Computed values

With r²SCAN, we obtain for Ba2Er2O5 (space group C2/m) a largest atomic spin magnetic moment of 2.926 μ_B.

Calculations on VSe₂ (space group R3m) with r2SCAN+D3(BJ) yield a net spin moment of 0.3 μ_B/atom.

Calculations on Be₅Se₂Te₃ (space group I4̄m2) with mBJ yield a computed minimum direct energy gap of 2.735 eV.

With PET-OMat-S (machine-learned potential), we obtain for Zn₂AuYGe (space group I4mm) a formation energy from the elements of -0.6 eV per atom.

With LDA, we obtain for Zn₃S₂Te (space group I4̄m2) (-1% uniaxial strain parallel to [001]) a volume of 22 Å³/atom.

With PET-OMAD-S (machine-learned potential), we obtain for SrCaHf2N4 (space group P4mm) (+0.8% biaxial strain in the (001) plane) an E_strained − E_unstrained of 1.247 meV atom⁻¹ and a direction-averaged in-plane stress σip (positive for tension) of 1.578 GPa.

Calculations on ZrTiV2S8 (space group C2/m) with r2SCAN+D3(BJ) yield a formation energy from the elements of -1.4 eV per atom.

Calculations on SnGaZn₂Ba (space group I4mm) with r²SCAN yield a ρab (phonon-limited, 300 K) of 25.68 uOhm cm, a phonon-induced electrical resistivity in the c direction at 300 K of 34.55 uOhm cm, an electron-phonon coupling constant λ of 0.522 and an electron mean free path at 300 K of 7.234 nm.

With LDA, we obtain for GaCuTa₄ (space group I422) a density of states within about 0.2 eV of the Fermi energy of 0.689 states/eV per atom.

Calculations on Ga₃InTe₂Se₂ (space group R3m) ((0001)-plane biaxial strain: +1%) with rVV10 (remark: without LO-TO splitting) yield a top zone-centre optical mode of 261 cm⁻¹.

With r2SCAN+D3(BJ), we obtain for Cu2VS4 (space group P-42m) (+0.8% biaxial strain in the (001) plane) a volume of 20 Å³/atom.

Calculations on LiK₂Sb (space group R3m) with r²SCAN (remark: doubtful: two programs disagree under PBEsol) yield a volume of 34 Å³/atom.